{"formula": "4H-silicon carbide", "case": "interstitial iron (Fe_i), spin-1/2 defect in the -1 charge state, near-C1 symmetry, 4H host", "xc": "DD-PBE0 on HSE06 geometries", "sum of C atomic spin populations [electrons]": 0.13, "sum of Fe atomic spin populations [electrons]": 0.88, "sum of Si atomic spin populations [electrons]": -0.01}
{"formula": "diamond cubic Si", "sg": "Fd-3m", "case": "interstitial C next to interstitial O, charge +1, spin 1/2, about Cs symmetry", "xc": "DFT-HSE06", "remark": "sensitive to the k-mesh", "sum of C atomic spin populations [electrons]": 0.54, "sum of O atomic spin populations [electrons]": 0.00, "sum of Si atomic spin populations [electrons]": 0.46}